Simulation summary

| crystal | symmetry | functional | bulk modulus [GPa] |
|---|---|---|---|
| cubic SrPbAlNbO₆ | F4̄3m | MACE-MPA-0 (machine-learned potential) | 162 |